bilayer of boron phosphide on MoSSe (Se-Mo-S from the bottom) in AbA Cb stacking, stacking written from the bottom layer up, anion sites capitalized, lattice mismatch fully accommodated by strain / optB86b-vdW (remark: not checked against measurements) / electrostatic potential step (vacuum above minus below) -454.0 mV / interlayer shear mode of rigid layers 30.1 cm-1 / interlayer breathing mode of rigid layers 58.7 cm-1
amorphous gallium-zinc oxide (2:1 Ga:Zn), O atom (bonded to 3 Ga; 3.71 Å from the defect) at interstitial H (charge +1; as a hydroxyl; nearest metals Ga at 2.4 Å, Zn at 2.5 Å, Ga at 2.5 Å, Ga at 2.6 Å and Zn at 3.3 Å) / r²SCAN (remark: not checked against measurements; a learned potential made the glass; without the cell's charged background, about 0.2 eV higher per unit of positive charge; with the core hole its sign may differ) / initial-state O 1s binding-energy shift (relative to its element's mean in the defect-free film) 0.73 eV / initial-state O 1s binding-energy shift (relative to the same atom without the defect) 0.17 eV
free-standing Hf0.5Zr0.5O2 slab (parent phase: polar orthorhombic Pca21, orientation: (101), cation layers: 8), slab with 3 additional O per side in a 37 Å² cell forming surface peroxide, c as the polar axis, Hf planes alternating with Zr planes / r2SCAN+rVV10 (remark: not checked against measurements) / mean bond length of peroxide O bound to 3 cations (at the polarization's negative face) 2.17 Å / mean Bader charge of peroxide O bound to 3 cations (at the polarization's negative face) -0.79 e
bond-breaking step Mo(CH2CHCH2)4* → Mo(CH2CHCH2)3(CH2CHCH)* + hydrogen adatom on molybdenum (110) with a preadsorbed CH2CHCH2 density of 2.9 nm⁻², lateral cell area: 1.75 nm² / rev-vdW-DF2 (remark: the layer rearranges into a higher form than its reference, and a lower one may exist; the search may have missed a lower arrangement of the layer; a lower path may have been missed) / C-H distance in the transition state (breaking bond) 1.53 Å / magnitude of the transition state's imaginary frequency (rigid slab) 1143 cm-1 / net Bader charge on the adsorbate in the transition state -1.28 e / zero-point correction to the forward barrier -0.16 eV
4H-SiC, complex of C-site B and Si-site vanadium, 4H polytype, charge -1, spin 1/2, on the quasi-cubic site of C and the quasi-cubic site of Si, about Cs symmetry, nucleus: V with 3 C at 1.97 to 1.98 Å and 1 B at 2.00 Å, part of the defect and with the most spin / r2SCAN on HSE06 geometries (remark: transition-metal guests' couplings missed their lab check; a mean over unlike nuclei or directions; sensitive to the k-mesh; the orbital term is left out, and may be large) / isotropic ⁵¹V hyperfine coupling a -2.54 MHz / axial ⁵¹V hyperfine coupling b (A∥ = a + 2b) -74.5 MHz
polar orthorhombic (Pca21) HfO2 with Y on 6.25% of the cation sites and Nb on 6.25% of the cation sites, (001) film at 0% biaxial strain, one quasi-random Hf28Y2Nb2O64 cell, lowest unconstrained path found for polarization reversal in 32 formula units / HSE06 on r2SCAN+rVV10 geometries (remark: not checked against measurements) / switching barrier 42.8 meV per formula unit
monoclinic HfO2 (space group P2_1/c, monoclinic), Lu_Hf–Sn_Hf pair, lowest formation energy configuration for each q / DD-r2SCAN (remark: not checked against measurements) / relaxation volume (charge -1, Fermi level at the valence band top) 6.6 Å³ / relaxation volume (charge -1, Fermi level at the conduction band bottom) 5.3 Å³ / slope of the formation energy with tensile biaxial strain in the (001) plane (charge -1, Fermi level at the valence band top) -82 meV/% / slope of the formation energy with tensile strain under uniaxial stress along [100] (charge -1, Fermi level at the valence band top) -78 meV/%
lone indium adatom on a hexagonal BN monolayer / GGA-PBEsol (remark: the same calculation in r2SCAN+rVV10 missed its lab check on barriers) / hopping diffusion barrier in the easiest direction 0.015 eV
bare Pt(111), surface Pt atom (bonded to 9 Pt, and to Si of the adsorbate; 0.2 Å above the adsorbate-free surface's top heavy atom; one of 4 alike) beside reacted Si2Cl6 (split into Cl3Si (on Pt), Cl2Si (on Pt) and Cl (on Pt)), coverage 0.94 per nm² / r2SCAN+rVV10 (remark: other products may be lower) / shortest bond length Pt-Pt 2.72 Å / longest bond length Pt-Pt 2.93 Å / bond length Pt-Si (to the adsorbate) 2.29 Å
In2O3(111) (bixbyite, hydroxylated, bridging OH: 3.4 nm⁻²), Cl atom (in Cl3Hf; bonded to Hf, and to In of the surface) of reacted HfCl4 (split into Cl3Hf (on In and O) and Cl (on In)), adsorption density 0.56 nm⁻² / PBEsol ΔSCF on r2SCAN+rVV10 geometries (remark: its lab check passed, but had no case like this; other products may be lower) / core-level Cl 2p3/2 binding energy (from the vacuum level of the adsorbate-free surface, calibrated to one measured line) 202.74 eV
amorphous In-Ga-Zn oxide (In:Ga:Zn = 3:2:1), Ga atom (neighbours O at 1.85, 1.88 and 1.89 Å; H at 1.64 Å; nearest metal Zn at 3.03 Å; 1.64 Å from the defect) at an O vacancy holding one H (charge +1; as H on metal; the missing O was bonded to 1 Ga and 3 Zn; nearest metals Ga at 1.8 Å, Zn at 2.1 Å, Zn at 2.4 Å, Zn at 2.5 Å and In at 3.2 Å) / LAK ΔSCF on r2SCAN geometries (remark: not checked against measurements; a learned potential made the glass; without the cell's charged background, about 0.2 eV higher per unit of positive charge) / core-level Ga 2p binding-energy shift (relative to its element's mean in the defect-free film) 0.09 eV
the aqueous cleavage of the Si-F bond of Si(SiH3)3-F (a cluster model of silicon after a halogen's etch) by OH⁻, 6 further explicit waters, etchant at 1 mol/L, associative path / ωB97M-V/SMD//B3LYP-D4 (remark: this method missed its lab check; the change with temperature is unreliable) / Gibbs energy barrier at 80 °C (largest rise from the reactants or any minimum reached first) 16.8 kJ/mol / log10 of the Eyring rate per bond in s⁻¹ (80 °C, 1 mol/L of etchant) 10.4